{"formula": "BaV2O6", "sg": "Pbcn", "xc": "strained cells' levels (r2SCAN, without spin-orbit coupling)", "conduction-band deformation potential [eV]": 2.2}
{"formula": "K₃Se₂S", "sg": "No. 189", "xc": "strained cells' levels (r2SCAN, without spin-orbit coupling)", "conduction-band deformation potential [eV]": 1.7}
{"formula": "Li₂HgSiTe₄", "sg": "No. 121", "xc": "strained cells' levels (r2SCAN, without spin-orbit coupling)", "conduction-band deformation potential [eV]": 3.3}
{"formula": "Ag₂CdGeS₄", "sg": "No. 33", "xc": "strained cells' levels (r2SCAN, without spin-orbit coupling)", "conduction-band deformation potential [eV]": 4.9}
{"formula": "InSbS₃", "sg": "No. 11", "xc": "strained cells' levels (r2SCAN, without spin-orbit coupling)", "conduction-band deformation potential [eV]": 2.9}
{"formula": "PbSnO₃", "sg": "No. 148", "xc": "strained cells' levels (r2SCAN, without spin-orbit coupling)", "conduction-band deformation potential [eV]": 1.8}
{"formula": "Mg₂TeSe", "sg": "No. 160", "xc": "strained cells' levels (r2SCAN, without spin-orbit coupling)", "conduction-band deformation potential [eV]": 2.2}
{"formula": "arsenopyrite-type FeSbS", "xc": "strained cells' levels (r2SCAN, without spin-orbit coupling)", "conduction-band deformation potential [eV]": 2.0}
{"formula": "HgZn₂Se₃", "sg": "No. 9", "xc": "strained cells' levels (r2SCAN, without spin-orbit coupling)", "conduction-band deformation potential [eV]": 5.5}
{"formula": "Al₂CS", "sg": "No. 122", "xc": "strained cells' levels (r2SCAN, without spin-orbit coupling)", "conduction-band deformation potential [eV]": 3.3}
{"formula": "InGa₂N₃", "sg": "No. 36", "xc": "strained cells' levels (r2SCAN, without spin-orbit coupling)", "conduction-band deformation potential [eV]": 4.9}
{"formula": "rock salt LiCl", "sg": "No. 225", "xc": "strained cells' levels (r2SCAN, without spin-orbit coupling)", "conduction-band deformation potential [eV]": 5.4}